{"formula": "amorphous oxide with a metal composition of In:Ga:Zn = 1:3:6", "case": "O atom (of a hydroxyl; neighbours Zn at 2.02 Å (which has 4 O), Zn at 2.08 Å (4 O), In at 2.46 Å (5 O); H at 0.989 Å; 0.99 Å from the defect) at interstitial H (charge +1; as a hydroxyl; nearest metals Zn at 2.2 Å, Zn at 2.4 Å, Ga at 2.4 Å, In at 2.7 Å and Zn at 2.8 Å)", "xc": "HSE06 ΔSCF on r2SCAN geometries", "remark": "a learned potential made the glass; without the cell's charged background, about 0.2 eV higher per unit of positive charge", "core-level O 1s binding-energy shift (relative to its element's mean in the defect-free film) [eV]": 1.39}
{"formula": "α-aluminum oxide", "case": "substitutional Ga on the Al site neighboring substitutional Mg on the Al site, charge -1, atom: O with 2 Al at 1.80 to 1.88 Å, 1 Mg at 1.95 Å and 1 Ga at 2.00 Å, 1.9 Å from the defect", "xc": "PBEsol ΔSCF on r2SCAN geometries", "remark": "such values missed their lab check", "core-level O 1s binding-energy shift (relative to the perfect crystal) [eV]": -0.97}
{"formula": "monoclinic hafnia", "case": "substitutional C on the O site neighboring substitutional Nb on the Hf site, charge +3, on the O site with 3 Hf at 2.04 to 2.14 Å, atom: O with 1 C at 1.50 Å, 1 Nb at 2.12 Å and 2 Hf at 2.33 to 2.51 Å, 1.5 Å from the defect", "xc": "HSE06 ΔSCF on r2SCAN geometries", "remark": "such values missed their lab check", "core-level O 1s binding-energy shift (relative to the same site in the perfect crystal) [eV]": 2.39, "core-level O 1s binding-energy shift (relative to the mean over O's sites in the perfect crystal) [eV]": 2.13}
{"formula": "amorphous ZrO2 on amorphous Al2O3", "case": "O atom (bonded to 3 Al at 1.77 to 1.84 Å; 2.6 Å from the defect's centre; 3.8 Å into the amorphous Al2O3 from the other interface) at an O vacancy (charge +2; 5.2 Å into the amorphous Al2O3 from the interface) in a stack", "xc": "r2SCAN ΔSCF on HSE06 geometries", "remark": "atoms' shifts narrowly missed their lab check; one small model of the interface; includes a wider rearrangement of the stack", "core-level O 1s binding-energy shift (relative to the same atom without the defect) [eV]": 0.55}
{"formula": "a-InZnO (In:Zn = 2:1)", "case": "O atom (neighbours In at 2.07 Å (which has 6 O), In at 2.17 Å (6 O), In at 2.18 Å (5 O), In at 2.30 Å (5 O); 3.93 Å from the defect) at an O vacancy holding one H (charge -1; as H on metal; the missing O was bonded to 4 In; nearest metals In at 2.0 Å, In at 2.2 Å, In at 2.3 Å, In at 2.6 Å and Zn at 3.5 Å)", "xc": "r2SCAN ΔSCF", "remark": "not checked against measurements; a learned potential made the glass; it may ionize in a larger cell; metals trap two of the electrons, and in HSE06 such forms are almost never as stable as charge +1; without the cell's charged background, about 0.2 eV higher per unit of positive charge", "core-level O 1s binding-energy shift (relative to its element's mean in the defect-free film) [eV]": -0.04}
{"formula": "clean (10-10) surface of wurtzite ZnO", "case": "O atom (in C4H10AlO; bonded to C and Al, and to Zn of the surface) of the adsorbed product of the step AlMe2(OiPr) → AlMe(OiPr)* + Me*, coverage 0.75 per nm²", "xc": "r2SCAN ΔSCF on r2SCAN+rVV10 geometries", "remark": "not checked against measurements; the product may have lower forms", "core-level O 1s binding-energy shift (relative to O bonded to C and Al in gaseous AlMe2(OiPr)) [eV]": 0.06, "initial-state part of the O 1s shift (relative to O bonded to C and Al in gaseous AlMe2(OiPr)) [eV]": 1.54, "final-state (screening) part of the O 1s shift (relative to O bonded to C and Al in gaseous AlMe2(OiPr)) [eV]": -1.48}
{"formula": "amorphous In-Ga oxide (In:Ga = 1:2)", "case": "O atom (of a hydroxyl; neighbours Ga at 1.88 Å (which has 5 O), Ga at 1.88 Å (5 O); H at 0.977 Å; 0.98 Å from the defect) at interstitial H (charge -1; as a hydroxyl; nearest metals Ga at 2.4 Å, Ga at 2.4 Å, Ga at 2.5 Å, In at 2.6 Å and Ga at 3.1 Å)", "xc": "LAK ΔSCF on r2SCAN geometries", "remark": "a learned potential made the glass; metals trap two of the electrons, and in HSE06 such forms are almost never as stable as charge +1; includes a lasting rearrangement of the glass; without the cell's charged background, about 0.2 eV higher per unit of positive charge", "core-level O 1s binding-energy shift (relative to its element's mean in the defect-free film) [eV]": 0.89}
{"formula": "monoclinic ZrO2(010) sandwiched between TiN(001) electrodes with an excess of 5.5 O atoms/nm²", "case": "O atom (bonded to 2 Ti at 1.94 to 2.07 Å and 1 Zr at 2.01 Å; 2.7 Å from the defect's centre; 1.7 Å into the monoclinic ZrO2(010) from the electrode's outer plane) at F on O's site (2.0 Å into the monoclinic ZrO2(010) from the electrode's outer plane) in a stack", "xc": "PBEsol ΔSCF on r2SCAN geometries", "remark": "atoms' shifts narrowly missed their lab check; one small model of the interface", "core-level O 1s binding-energy shift (relative to the same atom without the defect) [eV]": 0.11, "initial-state part of the O 1s shift (relative to the same atom without the defect) [eV]": 0.10, "final-state (screening) part of the O 1s shift (relative to the same atom without the defect) [eV]": 0.01}